Compound, Space group, Case, Method, Remark, Result
GaLaMg, P-62m, "temperature: 300, doping: 20", scattering in proportion to the density of states in r2SCAN with spin-orbit coupling, -, "S (n-type, 10²⁰ cm⁻³, 300 K, τ ∝ 1/DOS) 20 uV/K; thermopower at p = 10²⁰ cm⁻³ and T = 300 K with a scattering rate proportional to the density of states 13 uV/K"
Nb7Te6, P-1, (110) surface, the study of adsorption in HSE06 (starting from r2SCAN's structures), -, DFT-HSE06 adsorption energy of atomic hydrogen -0.24 eV
AgAsF6O2S, P21/c, -, r²SCAN, -, formation energy from the elements -1.81 eV atom⁻¹
B3KO9Sr4, Ama2, (1 1 1) surface plane, r²SCAN, may be polar, surface energy γ 0.99 J/m2